{"compound": "intermetallic K4ZnBi2", "space_group": "C222_1", "system": "Bi-site Sb (Sb_Bi), 1-in-8 replacement", "method": "DFT-PBEsol", "substitution energy [eV]": -0.20}
{"compound": "LiUO3 (lithium uranium oxide)", "space_group": "R3c", "system": "Li-site Hg (Hg_Li), 1-in-8 replacement", "method": "DFT-PBEsol", "a-axis lattice constant [Å]": 5.440, "unit-cell parameter c [Å]": 15.12, "average distance from the dopant site to its 3 nearest neighbors [Å]": 2.544, "relative change in volume per atom [%]": 2.691}
{"compound": "SrCu2O3", "space_group": "Cmmm", "system": "Li substituting for Cu, 1 in 12", "method": "vdW-DF2", "density of electronic states g(E) within roughly 0.4 eV on either side of the Fermi level [states/eV per atom]": 0.294}
{"compound": "intermetallic BaAu4In6", "space_group": "P-6m2", "system": "In-site Pb (Pb_In) (11-fold site), 1-in-18 replacement", "method": "r²SCAN+rVV10+SOC", "remark": "doubtful: it includes the strain energy of another functional's geometry", "substitution energy [eV]": 0.67}
{"compound": "MoWSSe3", "space_group": "Pm", "method": "r²SCAN+D3(BJ)", "remark": "doubtful", "me* [m_e]": 0.65}
{"compound": "FeCoSi (iron cobalt silicide)", "system": "slab model of the (010) surface, approximately 7 Å thick, with Hf on the outermost Co sites", "method": "DFT (LDA)", "net magnetic moment μ [Bohr magnetons per atom]": 0.46}
{"compound": "intermetallic HfTaNb", "space_group": "I4mm", "system": "(100) face, film thickness 6.7 Å", "method": "DFT-HSE06", "calculated electronic band gap [eV]": 0.00}
{"compound": "RuPt2Au", "space_group": "R-3m", "system": "(11-20) surface, 4.1 Å film", "method": "SOGGA", "work function Φ [eV]": 5.21}
{"compound": "ordered As2Te0.5S2.5", "space_group": "Cm", "method": "r²SCAN+D3(BJ)", "volume [Å³ per atom]": 22.7}
{"compound": "Sc2HfIn", "space_group": "P4/mmm", "system": "(110) surface, 4.6 Å film", "method": "HSE03+SOC", "remark": "doubtful: it includes the strain energy of another functional's geometry", "E_surf [J/m2]": 1.19}
{"compound": "Lu2CAt2", "space_group": "P-3m1", "system": "two-dimensional (2D) nanosheet, layer count 1", "method": "HSE06+D3", "calculated smallest direct gap [eV]": 1.812}
{"compound": "intermetallic Sr2Pt2In", "space_group": "C2/c", "system": "(100) face, film thickness 5.0 Å", "method": "DFT-r2SCAN", "work function Φ [eV]": 2.61}
{"compound": "intermetallic Ba2Ir2Al7In", "space_group": "P2/m", "method": "DFT-HSE06", "formation energy [eV per atom]": -0.56}
{"compound": "Cs4NiAs2 (cesium nickel arsenide)", "space_group": "R-3m", "method": "HSEsol", "calculated largest energy gap near the Fermi level [eV]": 1.450, "calculated E_gap (HOMO-LUMO) [eV]": 1.450, "maximum site-projected spin moment [μB]": 1.196}
{"compound": "Ca2WO5 (calcium tungsten oxide)", "space_group": "C2", "system": "(001) face, film thickness 5.4 Å", "method": "BEEF-vdW", "calculated smallest direct gap [eV]": 3.728}
{"compound": "Mg3SeTe2", "space_group": "Cm", "method": "DFT-HSE06", "calculated density [g/cc]": 3.636, "average distance from each atom to its closest neighbor [Å]": 2.653, "average distance from Se to its 4 nearest neighbors [Å]": 2.601}